| Crystal | Space group | Method | Formation energy [eV/atom] |
|---|---|---|---|
| Cs3ZnCl5 | I4/mcm | r²SCAN+rVV10 | -2.1 |